Calculated properties

Task: estimate the r²SCAN ΔSCF on r²SCAN+rVV10 geometries result for a C atom (bonded to 2 C and O, and to Ni of the surface) of intact adsorbed hexafluoroacetylacetone (enol) on clean (010)-oriented NiSi surface (Pnma convention, b shorter than a and c) (surface coverage 0.89 nm⁻²) (remark: not checked against measurements; the thin slab distorts; the surface is metastable, as it has a lower form).
Answer: core-level C 1s binding-energy shift (relative to C bonded to O and 2 C in gaseous Hhfac, 1.23, 1.43 and 1.54 Å from its heavy neighbours, after adding the adsorbate-free surface's work function) -3.55 eV, initial-state part of the C 1s shift (relative to C bonded to O and 2 C in gaseous Hhfac, 1.23, 1.43 and 1.54 Å from its heavy neighbours, after adding the adsorbate-free surface's work function) -0.46 eV and final-state (screening) part of the C 1s shift (relative to C bonded to O and 2 C in gaseous Hhfac, 1.23, 1.43 and 1.54 Å from its heavy neighbours, after adding the adsorbate-free surface's work function) -3.09 eV

Q: What does r²SCAN ΔSCF on r²SCAN+rVV10 geometries give for a C atom (in C2H6Al; bonded to 3 H and Al, and to Al of the surface) of reacted AlMe3 (split into C2H6Al (on Al and N) and CH3 (on Al)) on bare AlN(101̄0) surface (surface coverage 1.08 nm⁻²) (remark: not checked against measurements; other products may be lower)?
A: The ΔBE(C 1s) vs. C bonded to 3 H and Al in AlMe3(g) is -0.48 eV, the initial-state shift ΔE_init(C 1s) relative to C bonded to 3 H and Al in a free AlMe3 molecule is 1.02 eV and the final-state (screening) part of the C 1s shift (relative to C bonded to 3 H and Al in gaseous AlMe3) is -1.50 eV.

Q: What does HSE06 ΔSCF on r²SCAN+rVV10 geometries give for a C atom (in C2H6N; bonded to 3 H and N; C-N 1.45 Å) of reacted SiMe2(NMe2)2 (split into C4H12NSi (on Hf and O) and C2H6N (on Hf)) on bare monoclinic HfO2(-111) (coverage 0.76 per nm²) (remark: not checked against measurements; other products may be lower)?
A: The C 1s photoemission peak shift on the binding-energy scale, taking C coordinated to 3 H and one N in vapor-phase SiMe2(NMe2)2 as zero is -0.58 eV.

Task: estimate the PBEsol ΔSCF on r²SCAN+rVV10 geometries result for a C atom (bonded to 2 H and 2 C; one of 2 alike) of intact adsorbed (1,3-cyclohexadiene)(methylcyclopentadienyl)iridium on Ir(111), with a quarter layer of O in fcc hollows (2×2) (coverage 0.98 per nm²) (remark: not checked against measurements; the hole is probably overscreened in this small cell).
Answer: core-level C 1s binding-energy shift (relative to C bonded to 2 H and 2 C in gaseous Ir(MeCp)(chd), after adding the adsorbate-free surface's work function) 0.27 eV